crystal & space group & functional & magnetic moment [μB/atom] \\
\hline
lithium hexafluoroplumbate(IV) (Li$_{2}$PbF$_{6}$) & #162 & PBE & 0.0 \\
BaCsF$_{3}$ & #62 & HSE06 & 0.0 \\
BiLaNa$_{2}$O$_{4}$ & #13 & r2SCAN & 0.0 \\
FeHfSi & #62 & PBE & 0.0 \\
CaCu3Mn4O12 & Im-3 & PBE+U & 0.7 \\
BaO$_{4}$Sb$_{2}$ & #15 & r2SCAN+rVV10 & 0.0 \\
Au$_{5}$BrCl$_{4}$ & #12 & r2SCAN+D4 & 0.0 \\
Fe$_{2}$O$_{5}$Zn$_{2}$ & #194 & r2SCAN+U & 0.0 \\